Calculated properties

WMo3S3Se5 [P1] by HSE06+D3 → calculated widest gap near the Fermi level 1.499 eV, calculated gap between filled and empty levels 1.499 eV
PbO [P6_3mc] by HSE06 → calculated widest gap near the Fermi level 2.381 eV, calculated gap between filled and empty levels 2.381 eV; vs expt.: PbO (litharge (α, tetragonal), P4/nmm): band gap = 1.9 eV